First-principles data

Crystal & Space group & Case & Functional & Remark & Result \\
\hline
Ba₂Ca₂LiZn & Amm2 & - & DFT-r2SCAN & - & D(E) averaged from about 0.2 eV below to about 0.2 eV above E_F 0.937 states/eV per atom \\
SnSi₂ & I4/mmm & - & DFT-PBEsol & - & D(E) averaged from about 0.2 eV below to about 0.2 eV above E_F 0.463 states/eV per atom; mean carrier speed at the Fermi energy 12.51 10⁵ m/s; relative total energy (C2/m phase taken as zero) 46.92 meV/atom \\
CoNi₃Pd₄ & R3m & lattice fixed to that of CoNi₃Cu₄ & DFT-PBEsol & - & D(E) averaged from about 0.2 eV below to about 0.2 eV above E_F 1.243 states/eV per atom; spin polarization P close to the Fermi level -57.76 %; maximum local spin moment 1.782 μB \\
RhNi₆Ag & P4/mmm & - & DFT-r2SCAN & - & D(E) averaged from about 0.2 eV below to about 0.2 eV above E_F 0.964 states/eV per atom; spin polarization P close to the Fermi level -69.76 %; maximum local spin moment 0.936 μB \\
NaAc₂OsSe₆ & Fm3̄m & - & PBEsol+SOC & - & D(E) averaged from about 0.2 eV below to about 0.2 eV above E_F 0.888 states/eV per atom \\
La₄GeAsSe₂ & P2/m & - & vdW-DF-C09 & - & D(E) averaged from about 0.2 eV below to about 0.2 eV above E_F 0.294 states/eV per atom \\
Hf₄Ni₃ & P6/mmm & lattice fixed to that of Ta₄Ni₃ & DFT (LDA) & - & D(E) averaged from about 0.2 eV below to about 0.2 eV above E_F 0.613 states/eV per atom \\
V₃Ta₅ & P4/mmm & +1% equibiaxial strain in (001) & DFT-PBEsol & - & D(E) averaged from about 0.2 eV below to about 0.2 eV above E_F 1.580 states/eV per atom; average in-plane stress (tensile positive) 2.771 GPa \\
MgVRh4Ga2 & P4/mmm & - & BEEF-vdW & - & D(E) averaged from about 0.2 eV below to about 0.2 eV above E_F 0.791 states/eV per atom; spin polarization P close to the Fermi level 54.43 %; maximum local spin moment 0.660 μB; E_MAE (easy axis > 0) 0.032 meV/atom; K_u 0.358 MJ/m³; atomic orbital magnetic moment (most magnetic element) -0.009 μB \\
SrMgAg2In2 & P-3m1 & -0.5% biaxial strain in the (0001) plane & BLYP & - & D(E) averaged from about 0.2 eV below to about 0.2 eV above E_F 0.425 states/eV per atom \\
Sr4Au3Sb & I4/mmm & - & rev-vdW-DF2 & - & D(E) averaged from about 0.2 eV below to about 0.2 eV above E_F 0.557 states/eV per atom \\
V2Se3 & C2/m & -0.8% uniaxial strain along [010] & rVV10 & doubtful: the average over energy may be far from the value at the Fermi level itself, and can even change the other way & D(E) averaged from about 0.2 eV below to about 0.2 eV above E_F 0.469 states/eV per atom \\